Computed values

With DFT (r2SCAN), we obtain for the Zr$_{2}$SnN (10$\bar{1}$1) surface (P6$_{3}$/mmc, hexagonal) a surface energy σ of 1.43 J/m². Calculations on the CdZn$_{3}$S$_{4}$ (110) surface (P$\bar{4}$3m, cubic) with DFT (r2SCAN) yield a surface energy σ of 0.51 J/m². Calculations on the In$_{5}$Te (10$\bar{2}$) surface (P$\bar{1}$, triclinic) with r2SCAN+rVV10 yield a surface energy σ of 0.44 J/m². Calculations on the MgVO$_{3}$ (101) surface (Cmcm, orthorhombic) with DFT (r2SCAN) yield a surface energy σ of 0.88 J/m². With DFT (PBEsol), we obtain for the (10-10) surface of TiNb4Mo3 (R-3m) a surface energy σ of 2.92 J/m². With DFT (r2SCAN), we obtain for the Ba$_{2}$YCu$_{2}$CoO$_{7}$ (103) surface (Pmmm, orthorhombic) a surface energy σ of 0.90 J/m². With DFT (r2SCAN), we obtain for the Ni$_{3}$PtAl$_{4}$ (001) surface (P4/mmm, tetragonal) (non-spin-polarized) a surface energy σ of 1.88 J/m². With r2SCAN+U, we obtain for the (100) facet of NiTeO$_{3}$ (nickel tellurite) (Pnma, orthorhombic) a surface energy σ of 0.58 J/m². With DFT (r2SCAN), we obtain for the LaAgSb$_{2}$ (113) surface (P4/nmm, tetragonal) a surface energy σ of 0.80 J/m². With DFT (r2SCAN), we obtain for the (114) surface of WMn2B4 (Immm) a surface energy σ of 2.16 J/m². With DFT (r2SCAN), we obtain for the Li$_{2}$IrGa (331) surface (F$\bar{4}$3m, cubic) a surface energy σ of 1.14 J/m². With DFT (r2SCAN), we obtain for the CuIn$_{3}$Sb$_{2}$Te$_{2}$ (001) surface (P$\bar{4}$m2, tetragonal) a surface energy σ of 0.25 J/m². With DFT (r2SCAN), we obtain for the (21$\bar{3}$0) facet of CdS (cadmium sulphide) (P6$_{3}$mc, hexagonal) a surface energy σ of 0.51 J/m². Calculations on the ZrCu$_{4}$Ag (110) surface (F$\bar{4}$3m, cubic) with DFT (PBEsol) yield a surface energy σ of 1.99 J/m². Calculations on the In$_{3}$PTe$_{3}$ (011) surface (Pmn2$_{1}$, orthorhombic) with r2SCAN+rVV10 yield a surface energy σ of 0.54 J/m². Calculations on the SrCu$_{3}$As$_{2}$ (201) surface (C2/m, monoclinic) with DFT (r2SCAN) yield a surface energy σ of 0.76 J/m². Calculations on the defect chalcopyrite zinc thiogallate (101) surface (I$\bar{4}$, tetragonal) with DFT (r2SCAN) (remark: may be polar) yield a surface energy σ of 0.59 J/m². With r2SCAN+rVV10, we obtain for the (40-1) surface of In3Se2S2 (C2/m) a surface energy σ of 0.36 J/m². Calculations on the (10-13) surface of YZr2N3 (P-3m1) with DFT (r2SCAN) yield a surface energy σ of 1.77 J/m². With r2SCAN+rVV10, we obtain for the NbSb$_{3}$O$_{7}$ (11$\bar{3}$) surface (P$\bar{1}$, triclinic) a surface energy σ of 0.64 J/m². Calculations on the TlScO$_{2}$ (001) surface (Pmmn, orthorhombic) with r2SCAN+rVV10 yield a surface energy σ of 0.22 J/m². Calculations on the YInSe$_{2}$ (0001) surface (R$\bar{3}$m, rhombohedral) with r2SCAN+rVV10 (remark: may be polar) yield a surface energy σ of 0.67 J/m². With DFT (r2SCAN), we obtain for the In$_{3}$AsP$_{2}$ (33$\bar{1}$) surface (Cc, monoclinic) a surface energy σ of 0.67 J/m². With r2SCAN+rVV10, we obtain for the (210) surface of Cs2HgAsI6 (Fm-3m) a surface energy σ of 0.25 J/m². Calculations on the Ga$_{4}$As$_{3}$P (331) surface (P$\bar{4}$3m, cubic) with DFT (r2SCAN) (remark: may be polar) yield a surface energy σ of 0.96 J/m². Calculations on the TmTaB$_{4}$ (0001) surface (P6/mmm, hexagonal) with DFT (r2SCAN) yield a surface energy σ of 3.05 J/m². With DFT (r2SCAN), we obtain for the CrVO4-type indium phosphate (112) surface a surface energy σ of 0.69 J/m². Calculations on the AgHg$_{2}$AlTe$_{4}$ (110) surface (I$\bar{4}$, tetragonal) with r2SCAN+rVV10 (remark: perhaps lowered by a distortion) yield a surface energy σ of 0.44 J/m². With r2SCAN+rVV10, we obtain for the Li$_{2}$SiOS$_{2}$ (510) surface (Cmc2$_{1}$, orthorhombic) (remark: perhaps lowered by a distortion) a surface energy σ of 0.37 J/m². With DFT (r2SCAN), we obtain for the K$_{2}$InSb (100) surface (Pbcm, orthorhombic) a surface energy σ of 0.27 J/m². Calculations on the (210) surface of CaCu3Fe2Sb2O12 (Pn-3) with r2SCAN+U+rVV10 (remark: may be polar) yield a surface energy σ of 1.74 J/m². Calculations on the ReGe$_{2}$ (20$\bar{1}$) surface (C2/m, monoclinic) with DFT (r2SCAN) yield a surface energy σ of 1.29 J/m².